Computed values

crystal; symmetry; case; experiment; method; result
orthorhombic copper(I) dicyanamide (CuC2N3); Cmcm, #63; +2% isotropic strain within the (001) plane; -; DFT (LDA); computed min. direct gap 2.641 eV
rhombohedral ordered PbSe0.2Te0.8; R-3m, #166; -; -; HSE12s; computed min. direct gap 1.029 eV
orthorhombic K2MgH3F; Immm, #71; under biaxial strain of +2% in the (001) plane, other dimensions fixed; -; DD-PBE0; computed min. direct gap 6.678 eV
KNaAu2S2; Amm2; -; -; GW (G0W0 from HSE06); computed min. direct gap 3.476 eV
monoclinic antimony trioxide (Sb2O3); P21/c, #14; under biaxial strain of -3.6% in the (010) plane, other dimensions fixed; unstrained Sb2O3 (orthorhombic, Pccn): optical gap 3.3 eV; HSE06+D3(BJ); "computed min. direct gap 3.399 eV; E_strained − E_unstrained 19.91 meV atom⁻¹; direction-averaged in-plane stress σip (positive for tension) -5.879 GPa"
TeSe2; C2; at 2 GPa; -; HSE06+D3(BJ); computed min. direct gap 0.853 eV
monoclinic Cu2CdSiS2Te2; C2, #5; +2% uniaxial strain parallel to [001]; -; DD-r2SCANH; computed min. direct gap 1.664 eV
orthorhombic NaAg2Cl3; Immm, #71; -; -; DFT-HSE06; computed min. direct gap 3.519 eV
AgBi3O6; P2/m; on the lattice of CuBi3O6; -; DFT (LDA); computed min. direct gap 0.688 eV
rhombohedral YZnNS; R-3m, #166; -; -; MVS; computed min. direct gap 1.535 eV
monoclinic Pb2SnCdSe4; Pm, #6; -; -; DFT-HSE06; computed min. direct gap 1.992 eV
α-arsenic telluride; -; -; band gap 1.0 eV (298 K); HSE06+D3(BJ); computed min. direct gap 0.800 eV